crystal  space group  system  theory  remark  result
tetragonal Sr5CaZn4  #123  (101) surface, 11.3-Å-thick slab  DFT-HSE06  doubtful: it includes the strain energy of another functional's geometry  specific surface energy 0.62 J m⁻²
FrCsMn2Br6  P-6m2  -  LDA+U  not the ground state  K0 21 GPa
monoclinic WOBr2I2  #12  Se dopant on a Br site, 1 out of 10  rVV10  -  DOS within ~0.4 eV of EF 0.372 states/eV per atom
tetragonal Hf5Te4  #87  -  DFT-PBEsol  -  formation enthalpy -0.71 eV per atom
rhombohedral RuCuZn2  #166  -  SevenNet-l3i5 (machine-learned potential)  -  G_VRH 37.93 GPa; aggregate Young's modulus Y (VRH) 105.0 GPa; elastic stiffness coefficient c11 227.3 GPa; elastic stiffness coefficient c12 148.4 GPa; elastic stiffness coefficient c13 93.94 GPa; elastic stiffness coefficient c33 229.3 GPa
tetragonal La4Y4BiSb3  #107  -  SevenNet-l3i5 (machine-learned potential)  -  K0 58 GPa
Al2PAs  P3m1  -  TPSSh  -  theoretical maximum bandgap in the neighbourhood of the Fermi energy 2.343 eV; theoretical E_gap (HOMO-LUMO) 2.343 eV
tetragonal TaPt6Al  #123  -  DFT-r2SCAN  -  cell parameter a 3.940 angstrom; c 7.841 angstrom
tetragonal Fe4Pt5Ni  #123  -  DFT-r2SCAN  without LO-TO splitting  ω_max(Γ) 259 cm-1
orthorhombic Ti2Rh5Si  #55  neutral vacant Ti site, pure-element reservoirs, 32-atom supercell  OFR2  doubtful: it includes the strain energy of another functional's geometry  energy of formation 3.91 eV
TiPd  P4/mmm  (110) surface, 3.9 Å film  DFT-HSE06  -  DOS within ~0.2 eV of EF 0.920 states/eV per atom
high-pressure clinoenstatite (MgSiO3)  -  Ga dopant on a Mg site (site 1 of 2), 1 out of 12  r2SCAN-L  -  net spin magnetic moment per cell 1 μ_B; maximum site-projected spin moment 0.467 μ_B
orthorhombic Sc2O2ClBr  #25  two-dimensional crystal, 1-layer  r2SCAN+D3(BJ)-ATM  doubtful  E_vac − E_VBM 7.73 eV
rhombohedral AuSb  #166  (11-20) surface, 8.2-Å-thick slab  DFT-HSE06  -  DOS within ~0.2 eV of EF 0.271 states/eV per atom
Nb3MoRu2  Cmmm  -  PET-OMat-S (machine-learned potential)  -  average volume per atom 16.3 Å³/atom
cubic Pd3In  #221  (311) surface, 3.6-Å-thick slab  vdW-DF-C09  -  DOS within ~0.2 eV of EF 0.852 states/eV per atom